Computed values

GFN1-xTB (tight binding) run on C2GeSi3 in P2_1, monoclinic (remark: doubtful: the cell and its end members may not have kept one structure) finished: alloy formation enthalpy from the Cmc21 parent compounds SiGe and SiC = 35.09 meV per atom